* aqueous-phase attack of the H₂F₃⁻ ion that cleaves the Si–N bond of Si(OH)₃-NH₂ (a cluster representing silicon nitride), extra explicit waters: 3, etchant: 1 M, mechanism: associative: DLPNO-CCSD(T)/CBS//B3LYP-D4 plus ωB97M-V/SMD solvation (remark: this method missed its lab check; the change with temperature is unreliable; ωB97M-V's Si-N barriers are far below those from measured etch rates) base-10 logarithm of the per-bond Eyring rate in s⁻¹ at 80 °C and an etchant concentration of 1 mol L⁻¹ 7.7
* 180° domain wall on the (100) plane in tetragonal PbTiO₃, with a and b clamped to SrTiO3: r2SCAN+rVV10 average length of the bonds formed by Ti within a ferroelectric domain 2.008 Å, average length of the bonds formed by Pb within a ferroelectric domain 2.656 Å, Ti mean bond length (domain wall) 2.003 Å, Pb mean bond length (domain wall) 2.819 Å, d_mean(Pb) at the domain-wall-motion transition state 2.826 Å, d_mean(Ti) at the domain-wall-motion transition state 1.993 Å
* amorphous InGaZnO₄ cooled from the melt at 3 K/ps, O atom (bonded to 1 In, 1 Ga and 2 Zn; 2.52 Å from the defect) at an O vacancy (charge +2; the missing O was bonded to 2 Ga and 2 Zn; nearest metals Ga at 2.1 Å, Zn at 2.2 Å, Zn at 2.3 Å, Ga at 2.3 Å and In at 3.4 Å): LAK on r2SCAN geometries (remark: such values missed their lab check; a learned potential made the glass) electric quadrupole coupling constant C_Q of the O-17 nucleus 1.03 MHz
* ionizing electron collision that splits a free AuCl molecule to give Cl + Au⁺ + 2e: B2GP-PLYP-D3(BJ)//ωB97X-D3(BJ) (remark: not checked against measurements) thermochemical reaction threshold ΔE(0 K) 12.07 eV
* adsorbed W(CO)₆ on bare Ru(0001), non-dissociative adsorption, θ = 0.99 nm⁻²: r2SCAN+rVV10 (remark: at best metastable, as a reacted form is lower in r2SCAN+rVV10) q_ads (Bader, net) -1.33 e, ΔΦ 0.15 eV
* cyclo[CH(SiCl)CHCHCHCH]* to cyclo[CH(Si)CHCHCHCH]* + Cl* over Ni-terminated δ-Ni₂Si(100) (axes b < a < c): optB88-vdW//rev-vdW-DF2 (remark: the same calculation in rev-vdW-DF2 missed its lab check; no saddle, as the path falls straight to the products) forward barrier on the proposed reaction coordinate, measured from the adsorbed reactant 0.00 eV
* a-WO₃ with 4.1 OH/nm² (W native oxide model), reaction O-[C4H13NSi]* + MoO2Cl2 → O-MoOCl2(O[C4H13NSi])* at a full inhibitor layer of bis(dimethylamino)dimethylsilane (bound by SiMe2(NMe2)2 + 2 H* → SiC4H13N* + C2H7N; 2.0 per nm²), less one molecule per cell,, slab cell with a surface area of 1.46 nm²: r2SCAN+rVV10 (remark: not checked against measurements; one patch of a glass that a learned potential made) transition-state level, with the zero of energy at the separated reactants 0.43 eV, activation barrier from the adsorbed state 1.86 eV, reaction energy from the separated reactants to the adsorbed products -0.31 eV
* baddeleyite-type HfO₂, interstitial Ta, charge -2, spin 1/2, about C1 symmetry, nucleus: Ta with 5 O at 2.12 to 2.22 Å and 3 Hf at 2.56 to 2.84 Å, part of the defect and with the most spin: DFT-HSE06 (remark: transition-metal guests' couplings missed their lab check; this charge is never the stable one; much of the isotropic part may be the PAW potential's error; the PAW potential made test molecules' isotropic parts too large; the orbital term is left out, and may be large; the isotropic part lacks core polarization; in a test radical the isotropic part was over 25% off the all-electron value) ¹⁸¹Ta hyperfine matrix eigenvalue with the smallest absolute value 81.9 MHz, ¹⁸¹Ta hyperfine matrix eigenvalue with the middle absolute value 161 MHz, largest-magnitude principal value of A(¹⁸¹Ta) 242 MHz